Rh3TaGe in Cmmm by DFT (r2SCAN) => net spin moment 0.00 μB/atom
Co4GeSi in Pna2_1 by DFT-PBEsol => net spin moment 0.33 μB/atom
MgPdCu in P21/m by DFT (r2SCAN) => net spin moment 0.00 μB/atom
Ca2WAl in Pmma by DFT (r2SCAN) (remark: the magnetic order is undecided) => net spin moment 0.01 μB/atom
WCuSi2 in P4/nmm by DFT (r2SCAN) => net spin moment 0.00 μB/atom
Ti2WB2C2 in P-6m2 by DFT (r2SCAN) => net spin moment 0.00 μB/atom
WFeMn2O6 in P1 by r²SCAN+U+rVV10 => net spin moment 0.00 μB/atom
FeKTe2 in I-42d by r²SCAN+rVV10 => net spin moment 0.00 μB/atom
ZnMgSe2 in R3m by hybrid DFT (HSE06) => net spin moment 0.00 μB/atom
Os3PaB in P6_3/mmc by DFT (r2SCAN) => net spin moment 0.00 μB/atom
Ti4Mn3Li8O15 in Cmc2_1 by r²SCAN+U => net spin moment 0.00 μB/atom
ScK2IO6 in Fm-3m by DFT (r2SCAN) => net spin moment 0.00 μB/atom
Sr3BiO5 in P1 by DFT (r2SCAN) => net spin moment 0.00 μB/atom
Au2HgIn in Pmmn by r²SCAN+rVV10 => net spin moment 0.00 μB/atom
Al2RuSi in Pna2_1 by DFT (r2SCAN) => net spin moment 0.00 μB/atom
Al3GaO6 in I4_1/amd by DFT (r2SCAN) => net spin moment 0.00 μB/atom
ZrCa3O5 in P6_3/mmc by DFT (r2SCAN) => net spin moment 0.00 μB/atom
AgCu3Ni2Ge2S8 in P2 by DFT (r2SCAN) => net spin moment 0.00 μB/atom
AgLaSb2O5 in Pca2_1 by r²SCAN+rVV10 => net spin moment 0.00 μB/atom
Ti3Mn4Sb in Im-3m by DFT (r2SCAN) => net spin moment 0.75 μB/atom
CoSnO4 in Cmcm by r²SCAN+U+rVV10 => net spin moment 0.00 μB/atom
Sc2Fe2OF10 in Fmmm by r²SCAN+U => net spin moment 0.00 μB/atom
Ga2YLaO6 in Ibca by DFT (r2SCAN) => net spin moment 0.00 μB/atom
ScZr4Ti3Fe16 in R3m by DFT (r2SCAN) => net spin moment 1.15 μB/atom